compound	symmetry	case	method	remark	result	experiment
MnSe	P6₃/mmc	-	r2SCAN	not the ground state	total magnetic moment per atom 2.2 μB/atom	-
SrPbTi2O6	P4/mmm	-2% biaxial strain in the (001) plane	PBEsol	-	volume 12 Å³ per atom	-
LaYV2O6	P4/mmm	-	PBE	-	ΔEf -2.8 eV per atom	-
AlIn₃PAs₃	R3m	+0.75% biaxial strain in the (0001) plane	PBE+D3(BJ)	-	average electron effective mass 0.03 m₀	-
GaScB₂N₄	P4̄2m	-	PBEsol	-	volume 9 Å³ per atom	-
RhZr₂	I4/mcm	-	PBEsol	-	lowest zone-center optical phonon frequency (negative if imaginary) 89.92 1/cm	-
Ge3C	C2/m	-	r2SCAN	-	density of electronic states g(E) within roughly 0.2 eV on either side of the Fermi level 0.047 states/eV per atom	-
PdCoNi₂	P6̄m2	-	PBE	-	theoretical density 9.615 g/cc; avg. NN distance rNN 2.490 angstrom; cell length a 2.605 angstrom; cell parameter along the c axis 8.310 angstrom; average Ni-site bond length (12 nearest neighbors) 2.585 angstrom	-
SnSiO4	Cmmm	-0.8% biaxial strain in the (100) plane	PBE	-	total energy per atom referenced to zero strain 2.025 meV atom⁻¹; mean biaxial stress (tension positive) -3.934 GPa	-
TiHfO₄	Pmc2₁	-1.5% biaxial strain in the (100) plane	PBEsol	-	lowest zone-center optical phonon frequency (negative if imaginary) 40.54 1/cm; one-third of the trace of the high-frequency dielectric tensor 3.737; directionally averaged long-wavelength refractive index 1.933	TiHfO4 (orthorhombic, Pbcn): refractive index 2.2 (film, at 550 nm, annealed, XPS Hf:Ti 0.38:0.62)
Hf2ZrTi2N5	R-3m	-	PBE	-	cell length a 3.153 angstrom; cell parameter along the c axis 38.25 angstrom; theoretical density 9.290 g/cc; avg. NN distance rNN 2.204 angstrom; shortest N–X distance (X in the first shell) 2.170 angstrom; first-shell N bond distance (max.) 2.266 angstrom	-
CdZnCl₄	-	nanosheet	PBE	-	valence band maximum below the vacuum level 7.8 eV	-
Hg₆S₅Se	P3m1	-	PET-MAD-S 1.6 (machine-learned potential)	-	modulus of rigidity (Hill average) 12.52 GPa; E_Hill 34.80 GPa; C11 70.21 GPa; C12 47.13 GPa; C13 38.66 GPa; C33 82.04 GPa	-
Ru₂TaLi	Fm3̄m	on the lattice of LiWRu2	PBEsol	-	density of electronic states g(E) within roughly 0.2 eV on either side of the Fermi level 0.778 states/eV per atom; average electron speed at the Fermi level 4.037 10⁵ m/s	-
RuZrSr₂O₆	I4/m	-	PBE	doubtful: it includes the strain energy of another functional's geometry	ΔEf -2.5 eV per atom	-
B2 AlIr	Pm3̄m	at 5 GPa	SCAN	-	density of electronic states g(E) within roughly 0.2 eV on either side of the Fermi level 0.203 states/eV per atom; average electron speed at the Fermi level 4.828 10⁵ m/s	-